## ruthenium nickel germanide RuNiGe₂ [P4/mmm, #123], (110) face, 4.3 Å slab
DFT-PBE results
mean nearest-neighbor separation: 2.531 Å
film thickness (nucleus to nucleus): 2.345 Å
shortest interatomic distance: 2.510 Å

## magnesium zinc oxide MgZnO₂ [P4/mmm, #123], neutral magnesium antisite on the zinc site, -0.75% biaxial (001) strain, 32-atom supercell, elemental reference states
DFT (r2SCAN) results
remark: doubtful: it includes the strain energy of another functional's geometry
energy of formation: -2.97 eV